clean (110) surface of RuAl, surface Ru atom (bonded to 6 Al and 4 Ru, and to O of the adsorbate; level with the adsorbate-free surface's top heavy atom) beside reacted NO (split into N (on Al and Ru) and O (on Al and Ru)), coverage 1.00 × 10¹⁴ cm⁻² by PBEsol ΔSCF on r2SCAN+rVV10 geometries (remark: its lab check passed, but had no case like this; other products may be lower) -> ΔBE(Ru 3d5/2) vs. the substrate peak 0.02 eV